Computed values

Formula & Symmetry & Case & Method & Remark & (0/+1) level relative to the valence band maximum [eV] & Donor ionization energy (0/+1) [eV] \\
\hline
rhombohedral Cd$_{2}$HgO$_{3}$ & #166 & Tb incorporated on the Hg sublattice (Tb$_{\mathrm{Hg}}$) & r2SCAN with HSE06 band edges & further charges may be stable; 4f levels left out & 1.30 & 0.02 \\